Zr2PtNi2 (space group P4/mbm), (100) surface, 3.4 Å film; HSE06; calculated band gap: 0.00 eV
Ca3 In3 Sn2 (space group No. 63), (010) slab, 11.6 Å film; HISS; work function φ: 3.14 eV
YGaO3 (space group R-3c); LDA; highest phonon frequency at q = 0 for the cell used in the calculation: 732.2 cm⁻¹
MoO2 (space group Fm-3m); PBEsol+DMFT; maximum dynamically screened moment of a d shell in the paramagnetic state: 1.875 μ_B; largest equal-time local magnetic moment of any d shell: 2.197 μ_B